GaN:As (wurtzite, 8.33% of anion sites substituted), stress-free, Ga48N44As4 cell by r2SCAN+rVV10 => effective coordination number of gallium 3.8, average bond length of Ga 1.967 angstrom, effective coordination number of nitrogen 4.0, average bond length of N 1.960 angstrom, effective coordination number of arsenic 4.1, average bond length of As 2.311 angstrom
gas-phase silylation reaction PtCl2(CO)2 + SiH4 → Pt(SiH3)Cl(CO)2 + HCl by r2SCAN-D4//ωB97X-D3(BJ) (remark: not checked against measurements) => ΔHTS (298 K, singlet, step 2 of 2, vs. separated reactants) 87.8 kJ/mol
gas-phase dissociative ionization e⁻ + ZrMe(OMe) → Zr(OMe)⁺ + CH3 + 2 e⁻ by PBE0-D3(BJ)//ωB97X-D3(BJ) (remark: not checked against measurements; a ground state's spin is unsure) => minimum energy thermochemically required for the reaction at 0 K 8.75 eV
the gas-phase dissociative ionization e⁻ + SiFClI2 → SiFI2 + Cl⁺ + 2 e⁻ by r2SCAN-D4//ωB97X-D3(BJ) (remark: not checked against measurements) => minimum energy thermochemically required for the reaction at 0 K 17.44 eV
gas-phase EI fragmentation pathway LaI2(OH) + e⁻ → [LaI2]⁺ + OH + 2e⁻ by PBE0-D3(BJ)//ωB97X-D3(BJ) (remark: not checked against measurements) => minimum energy thermochemically required for the reaction at 0 K 11.27 eV
bare Cu(111), H2O adsorbed on a full inhibitor layer of hexafluoroacetylacetone (enol) (bound by Hhfac → C5HO2F6* + ½ H2; 2.7 per nm²), 1.48 nm² cell, gas at 10 Pa by transition-state theory on rev-vdW-DF2//r2SCAN+rVV10 (remark: r2SCAN+rVV10 missed its lab check on layers' densities and losses; includes a rearrangement of the surface) => base-10 logarithm of the equilibrium fractional coverage of the intact adsorbate at 250 °C, without reactions -8.6
the gas-phase ion-pair formation e⁻ + WCl3Br → WCl3⁺ + Br⁻ + e⁻ by CCSD(T)//ωB97X-D3(BJ) (remark: not checked against measurements; a ground state's spin is unsure) => minimum energy thermochemically required for the reaction at 0 K 8.12 eV
Ga-doped Ge (Fd-3m, 8.1×10²⁰ cm⁻³, 1.85 at.% substitutional Ga), periodic array of neutral dopants, at the undoped r2SCAN lattice, no spin-orbit coupling, conduction band edge taken at L by r2SCAN (remark: not checked against measurements) => cell volume times rms matrix element of the dopant potential between valence states separated by 0.64 Å⁻¹ and lying 0.47 eV from the band edge 23 eV Å³
the gas-phase dissociation SiH2(iPr)⁻ → SiH2 + iPr⁻ by ωB97M-V//ωB97X-D3(BJ) (remark: not checked against measurements) => ΔE of dissociation at 0 K 3.93 eV
w-Al0.67Sc0.33N:Y with Y at 12.5% of cation sites, stress-free, one quasi-random Al26Sc16Y6N48 cell by r2SCAN+rVV10 => effective coordination number of aluminum 3.9, average bond length of Al 1.916 angstrom, effective coordination number of scandium 4.0, average bond length of Sc 2.098 angstrom, effective coordination number of yttrium 4.2, average bond length of Y 2.232 angstrom
orthorhombic Ni5Al3 in Cmmm, no. 65, with the a axis shorter than b by TASK (remark: not checked against measurements) => G/A (ballistic) across (111) 0.620 ×10¹⁵ S/m², ballistic conductance per area, mean over all planes 0.596 ×10¹⁵ S/m²
near-interface W_Ga with added F in a-SiO2/a-InGaZnO4 (model 2), 4.0 Å into the amorphous InGaZnO4 from interface 1 by r2SCAN (remark: one site in one model; includes a wider rearrangement of the stack; an unsure charge correction; not checked against measurements) => F binding energy relative to interstitial F 7.0 Å into a-InGaZnO4, positive if bound, EF at the VBM of a-InGaZnO4 0.42 eV, binding energy relative to interstitial F 7.0 Å into amorphous InGaZnO4, bound positive, midgap Fermi level of amorphous InGaZnO4 0.96 eV, E_bind (> 0 if bound) relative to interstitial F 7.0 Å into amorphous InGaZnO4, EF at CBM (a-InGaZnO4) 0.96 eV
a-InGaZnO4 (cooling rate 3 K/ps), O atom (of a hydroxyl; neighbours Ga at 1.95 Å (which has 5 O), In at 2.14 Å (6 O); H at 0.982 Å; 0.98 Å from the defect) at interstitial H (charge +1; as a hydroxyl; nearest metals Ga at 2.3 Å, Ga at 2.7 Å, In at 2.8 Å, Zn at 2.9 Å and In at 3.0 Å) by HSE06 ΔSCF on r2SCAN geometries (remark: a learned potential made the glass; includes a lasting rearrangement of the glass; without the cell's charged background, about 0.2 eV higher per unit of positive charge) => O 1s binding energy relative to the average for oxygen in the defect-free film 0.88 eV
quartz (SiO2) in P3_221, no. 154, C-for-Si substitution adjacent to a C-for-O substitution, charge -1, spin 1/2, about C1 symmetry, nucleus: O with 1 C at 1.41 Å and 1 Si at 1.62 Å, 2.45 Å from the atom with the most spin by r2SCAN on HSE06 geometries (remark: this charge is never the stable one) => CQ(¹⁷O) -9.70 MHz, spin-up minus spin-down electron count in the atom's Voronoi cell 0.027 electrons
amorphous oxide with a metal composition of In:Ga:Zn = 1:3:2, O atom (neighbours Ga at 1.84 Å (which has 4 O), Ga at 1.87 Å (3 O), Ga at 1.93 Å (5 O); 2.26 Å from the defect) at an O vacancy (charge +1; the missing O was bonded to 1 Ga and 3 Zn; nearest metals Zn at 1.4 Å, Ga at 1.6 Å, Ga at 3.2 Å, Zn at 3.2 Å and Ga at 3.6 Å) by HSE06 on r2SCAN geometries (remark: not checked against measurements; a learned potential made the glass; this form is never the stable one in HSE06) => ¹⁷O Fermi contact term -45.7 MHz, smallest-magnitude principal value of the ¹⁷O hyperfine tensor -33.8 MHz, intermediate-magnitude principal component of the oxygen-17 hyperfine interaction -34.0 MHz, ¹⁷O HFC tensor principal value of greatest magnitude -69.5 MHz
Pca2₁ HfO2 with 3.12% Sn on the cation sites, stress-free, one quasi-random Hf31SnO64 cell, uniform polarization reversal with the polar and spacer layers swapping roles by PBEsol (remark: not checked against measurements) => switching barrier Eb 79.7 meV per formula unit, ΔE between final and initial polarization states, E_final − E_initial, with dopants kept on their original sites -0.1 meV per formula unit, spontaneous polarization Ps (half the switched charge along c) 53.7 μC/cm2
gas-phase reaction CrO2H2 → CrO2H + H by CCSD(T)//PBE0-D3(BJ) (remark: not checked against measurements; a large T1 diagnostic; the program warned about an electronic state) => BDE_298 233.1 kJ/mol
bare NiAl(110), etch step ClF3(g) → ClF (on 1 Al) + F (on 1 Al) + F (on 2 Al) (ClF3 breaking its Cl-F bond), 0.92 nm² cell by r2SCAN+rVV10 => reaction ZPE change, ΔZPE_rxn (product minus separated reactants) -0.03 eV
h-BN-like Ga0.75Sc0.25N with 12.5% La substitution on the cation sublattice, layers constrained to be planar, stress-free, one quasi-random Ga30Sc12La6N48 cell by HSE06 on r2SCAN+rVV10 geometries (remark: this method missed its lab check) => theoretical energy gap (counting any defect levels) 2.34 eV
Hf(NEtMe)4 adsorbed on fluorinated wurtzite ZnO(10-10), with 11.9 F per nm², coverage 0.50 per nm², intact by ωB97M-V//r2SCAN+rVV10 (remark: not checked against measurements; the surface is metastable, as it has a lower form; a bond of the surface opens) => energy of adsorption, negative when adsorption is favorable -2.98 eV
the reaction cyclo[C(CH3)CH2CHCHCHCH]* → PhMe* + H* on Mo(110) by rev-vdW-DF2 (remark: not checked against measurements) => reaction energy with each species adsorbed separately -0.92 eV
cyclo[CH(SiCl3)CHCHCHCH]* -> (Cp)* + SiCl3* on Co/Si-terminated CoSi(100) by rev-vdW-DF2 (remark: not checked against measurements) => reaction energy with each species adsorbed separately -0.92 eV
NH3 adsorption on GaAs(110) bearing Ga–OH and As–H terminations, one per top atom, coverage 0.74 per nm², reacted: NH4 (with H from the surface, unbound) by ωB97M-V//r2SCAN+rVV10 (remark: not checked against measurements; the surface is metastable, as it has a lower form; other products may be lower) => reactive adsorption energy E_ads vs. gas-phase adsorbate (more negative = stronger binding) -1.20 eV
a-Ga-Zn-O (cation ratio Ga:Zn = 1:5), O atom (bonded to 4 Zn; 3.09 Å from the defect) at an O vacancy (charge +2; the missing O was bonded to 1 Ga and 3 Zn; nearest metals Zn at 2.1 Å, Zn at 2.2 Å, Zn at 2.3 Å, Ga at 2.4 Å and Zn at 3.5 Å) by r2SCAN (remark: such values missed their lab check; a learned potential made the glass; includes a lasting rearrangement of the glass) => ¹⁷O quadrupolar coupling constant C_Q 2.57 MHz, asymmetry parameter η of the electric field gradient tensor 0.56
tetragonal Ta2Co in I4/mcm, no. 140, r2SCAN structure by r2SCAN + spin-orbit coupling + Boltzmann transport with a constant mean free path (remark: the same calculation in r2SCAN missed its lab check) => ordinary low-field Hall coefficient RH for B ∥ a at 295 K (negative for electrons) 2.26 ×10⁻¹⁰ m³/C, low-field ordinary RH (295 K, H ∥ c) -2.20 ×10⁻¹⁰ m³/C, ordinary ⟨RH⟩ (295 K, B → 0, orientation average) 0.775 ×10⁻¹⁰ m³/C
dissociative electron ionisation of an isolated IrCl(NH2) molecule into Ir(NH2)⁺, atomic chlorine and 2 outgoing electrons by B2GP-PLYP-D3(BJ)//ωB97X-D3(BJ) (remark: not checked against measurements; a ground state's spin is unsure; spin-contaminated) => minimum energy thermochemically required for the reaction at 0 K 11.86 eV
amorphous oxide with a metal composition of In:Ga:Zn = 1:2:1, O atom (bonded to 1 In, 1 Ga and 1 Zn; 3.20 Å from the defect) at an O vacancy (charge 0; the missing O was bonded to 3 In; nearest metals In at 1.8 Å, In at 2.0 Å, In at 2.6 Å, Ga at 3.4 Å and Ga at 4.0 Å) by r2SCAN (remark: such values missed their lab check; a learned potential made the glass; includes a lasting rearrangement of the glass) => ¹⁷O quadrupolar coupling constant C_Q 5.19 MHz, asymmetry parameter η of the electric field gradient tensor 0.81
bare TiN(100), reaction [C4H9S]* + Ru(EtCp)2 → EtCp* + [C4H9S]Ru(EtCp) (Ru(EtCp)2 = bis(ethylcyclopentadienyl)ruthenium) at a full inhibitor layer of butanethiol (bound by BuSH → C4H9S* + ½ H2; 5.6 per nm²), 1.78 nm² cell, gas at 10 Pa by transition-state theory on optB88-vdW//r2SCAN+rVV10 (remark: not checked against measurements; from a constrained structure, not a true saddle; its electronic state is in doubt; the reference layer relaxed to a lower form; with estimated vibrations) => decadic logarithm of the rate coefficient in s⁻¹ for reaction out of the adsorbed state at 250 °C -60.4
the second transition state in the aqueous cleavage of the Si-N bond of SiH2(NH2)-NHSiH3 (a cluster model of hydrogen-rich nitride or polysilazane) by HF, 3 further explicit waters, etchant at 1 mol/L, associative path; at this point: Si-O forms and 2 H transfers by B3LYP-D4/C-PCM => d(Si–N) for the bond to the leaving group 1.912 angstrom, imaginary frequency (absolute value) 1077 cm⁻¹, internuclear distance of the nascent Si–O bond 2.069 angstrom, ∠(incoming group···central atom–leaving group) 90 deg
cubic Al in Fm-3m, no. 225, freestanding 0.42-nm-thick (110)-oriented thin film, 3 atomic layers by PBEsol on rescaled r2SCAN geometries (remark: this method missed its lab check on elements' work functions) => workfunction ϕ 4.27 eV
gaseous Zn(iPr), name: isopropylzinc by ωB97X-D3(BJ) => Hirshfeld charge on Zn 0.18 e, iPr group charge (Hirshfeld) -0.18 e, Hirshfeld spin population ρ_spin(Zn) 0.67, Hirshfeld spin population on the isopropyl ligand 0.34
amorphous Al2O3 layer between (110)-oriented tungsten electrodes with an additional 6.2 oxygen atoms per square nanometre, O atom (bonded to 1 Al at 1.81 Å and 3 W at 2.03 to 2.15 Å; 3.0 Å from the defect's centre; 1.1 Å outside the electrode's outer plane) at Cl on O's site (1.8 Å into the amorphous Al2O3 from the electrode's outer plane) in a stack by LAK ΔSCF on r2SCAN geometries (remark: atoms' shifts narrowly missed their lab check; one small model of the interface; the stack has a lower, rebuilt form; includes a wider rearrangement of the stack; atoms move off their sites; the oxide's binding energies are probably too high) => XPS binding energy of O 1s with respect to the Fermi level, calibrated to a single experimental line 531.46 eV